Calculated properties

Formula	System	Functional	Remark	log10 of the uptake rate ratio of Mo(110) to SiO$_2$ at 250 °C	log10 of the uptake rate ratio of Mo(110) to SiO$_2$ at 400 °C	log10 of the uptake rate ratio of Mo(110) to SiO$_2$ at 550 °C
clean molybdenum (110) versus OH-terminated amorphous SiO$_2$ (4.1 OH/nm²)	initial uptake of MoCl5 after the inhibitor aniline (100 Pa; a layer with a one-molecule gap in each cell wherever it stays), precursor partial pressure 10 Pa	transition-state theory on r²SCAN+rVV10 (no better than guessing on published processes)	this method missed its lab check on sticking probabilities; first steps on ideal surfaces, not a film's selectivity; one patch of a glass that a learned potential made; the slab has a lower form; this approach missed its lab check on selectivity; uptake on Mo(110) may be too high; uptake on SiO2 may be too low	1.0	1.8	2.2